La1 O6 Pb1 Sb1 (P312) by G0W0+BSE (remark: doubtful) → lowest direct exciton binding energy 0.517 eV, refractive index at 589 nm including excitonic effects 1.996